DFT results

crystal & system & method & remark & overall reaction energy per atom removed [eV] \\
\hline
amorphous HfO$_{2}$ surface with an F coverage of 6.7 nm⁻² & reaction Hf* + 4 F* + 3 Sn(acac)2(g) → Hf vacancy + HfF(acac)3(g) + 3 SnF(acac)(g) at a top Hf atom (originally bonded to 5 F and 1 O), cell area 1.19 nm² & HSE06-D3(BJ)//r2SCAN+rVV10 & r2SCAN+rVV10 missed its lab check on which materials etch; one patch of a glass that a learned potential made; the surface is metastable, as it has a lower form & 3.05 \\